First-principles data

Zn2Ni4La in I4/mmm, no. 139
functional: DFT-r2SCAN
lattice constant a: 6.253 Å
lattice constant c: 5.065 Å

β-technetium(III) chloride, neutral Cl vacancy (V_{Cl}) (site 2 of 2), 32-atom cell
functional: r²SCAN+rVV10
mean outward shift of the defect site's first shell of neighbours: 0.055 Å
largest shift of a host atom: 0.152 Å

Sn3Pt12Ti in P4/mmm, no. 123, Ga on the Sn site (Ga_{Sn}) (site 1 of 2), 1 in 6
functional: PET-OMat-S (machine-learned potential)
substitution energy: -0.35 eV

Zn2Hf3Y2 in R3m, no. 160
functional: TM
density of states within about 0.4 eV of the Fermi level: 0.707 states/eV per atom

Zn4STe3 in P-43m, no. 215
functional: PBE0
computed band gap: 2.57 eV

SnHgCu2STe3 in Cm, no. 8, In on the Hg site (In_{Hg}), 1 in 4
functional: PET-MAD-S 1.6 (machine-learned potential)
substitution energy: -0.48 eV

VCu2 in I4/mmm
functional: PET-OMat-S (machine-learned potential)
lowest optical phonon at the zone centre (negative if imaginary): 151.2 cm⁻¹

Pd5Pt3 in R-3m, no. 166, Au on the Pd site (Au_{Pd}) (site 3 of 3), 1 in 20
functional: DFT-PBEsol
substitution energy: 0.05 eV

Ta2VFe3 in R-3m
functional: DFT-r2SCAN
remark: doubtful
density of states within about 0.4 eV of the Fermi level: 0.813 states/eV per atom
spin polarisation near the Fermi level: 16.42 %
largest spin moment on one atom: 2.311 μB

Ti4CSb2P in P-3m1, neutral O interstitial, 32-atom cell
functional: SCAN+rVV10
density of states within about 0.4 eV of the Fermi level: 0.536 states/eV per atom

A-site-ordered perovskite Mn4Cu3CaO12, neutral antisite Ca on the Cu sublattice (Ca_{Cu}), 40-atom cell, from the pure elements
functional: r²SCAN+rVV10
remark: doubtful: the cells may be in different spin or electronic states, so their differences needn't come from the stated change
formation energy: -4.89 eV

HfZrCS in P-3m1, Se substituting for S, 1 in 8
functional: DFT-PBEsol
substitution energy: 0.84 eV

CoScH3 in Cmcm, no. 63, neutral Sc vacancy (V_{Sc}), 40-atom cell
functional: HSEsol
density of states within about 0.4 eV of the Fermi level: 0.107 states/eV per atom

Sn3Pt2 in P63/mmc, no. 194, Ni on the Sn site (Ni_{Sn}) (10-fold site), 5.56% Ni
functional: DFT-PBEsol
density of states within about 0.4 eV of the Fermi level: 0.396 states/eV per atom

InB2P2As in P3m1, no. 156
functional: PET-OMAD-S (machine-learned potential)
shear modulus (Hill average): 51.84 GPa
Young's modulus (Hill average): 132.5 GPa
elastic constant C11: 149.8 GPa
elastic constant C12: 48.49 GPa
elastic constant C13: 73.97 GPa
elastic constant C33: 234.5 GPa

Au11CuSi2 in Immm, no. 71, middle pair
functional: DFT-HSE06
remark: doubtful: it includes the strain energy of another functional's geometry
interaction energy of the pair (negative for attraction): -0.040 eV